Calculated properties

Formula & Symmetry & Method & Reflectivity at 450 nm [%] & Reflectivity at 550 nm [%] & Reflectivity at 633 nm [%] & Reflectivity at 650 nm [%] \\
\hline
Mg4Au5Sn & P4/mmm & r2SCAN & 81 & 84 & 85 & 84 \\
ScRh2Sb & P4/mmm & r2SCAN & 48 & 52 & 49 & 48 \\
In4Sn & C2/m & r2SCAN & 87 & 87 & 86 & 86 \\
Pt3AuAs8 & R-3 & r2SCAN & 53 & 53 & 52 & 52 \\
Zr2Pt9Cu & P4/mmm & r2SCAN & 60 & 61 & 61 & 62 \\
ZrNiRuZn & Pmmm & r2SCAN & 52 & 62 & 61 & 60 \\
Np2AsON & P3m1 & r2SCAN & 33 & 38 & 44 & 44 \\
MnSnS2 & R-3m & r2SCAN & 48 & 53 & 52 & 52 \\
HfCo4Zn & F-43m & r2SCAN & 52 & 57 & 60 & 60 \\
Ni5IrZn4 & P4/mmm & r2SCAN & 54 & 63 & 64 & 64 \\
La2Pd3AuSn4 & P-4m2 & r2SCAN & 37 & 52 & 55 & 55 \\
Na2SrAg2As2 & R-3m & r2SCAN & 40 & 40 & 36 & 35 \\
V2MnRh3 & Cmmm & r2SCAN & 64 & 64 & 64 & 63 \\
LaIrZn3 & Cmcm & r2SCAN & 52 & 56 & 63 & 63 \\
Ni2Al2Si & Pmmn & r2SCAN & 43 & 39 & 37 & 40 \\
CaLa2Pt2 & P4/mbm & r2SCAN & 38 & 41 & 55 & 58 \\
Ni5Zn2AlB2 & P4/mbm & r2SCAN & 43 & 54 & 56 & 57 \\
Y3Ni4Sn2 & C2/m & r2SCAN & 45 & 52 & 55 & 55 \\
Sn4As3Se & C2/m & r2SCAN+rVV10 & 69 & 72 & 65 & 63 \\
CaScRh4 & F-43m & r2SCAN & 69 & 66 & 71 & 71 \\
Ba2Pd3Sn4Ge & P-4m2 & r2SCAN & 41 & 52 & 61 & 63 \\
LaNiCuIn2 & P4/nmm & r2SCAN & 48 & 53 & 53 & 54 \\
Pd4AgZn15 & P4/mmm & r2SCAN & 60 & 67 & 70 & 71 \\
NbB & Pnma & r2SCAN & 47 & 51 & 55 & 55 \\